Calculated properties

According to DFT-r2SCAN, the (10-12) surface of Ba3Hf2TiO9 (P-3m1) (ending in half a plane of O over Ba3Hf2TiO3) has an out-of-plane displacement of outer oxygen atoms (positive away from the slab centre) of -0.34 Å.
At the r2SCAN+U level, the (101) face of Ca5MnO6 (C2/m) (Ca5MnO6-terminated, with Ca5MnO6 beneath) shows an out-of-plane displacement of outer oxygen atoms (positive away from the slab centre) of -0.05 Å, an out-of-plane displacement of outer calcium atoms (positive away from the slab centre) of -0.01 Å and an out-of-plane displacement of outer manganese atoms (positive away from the slab centre) of -0.19 Å.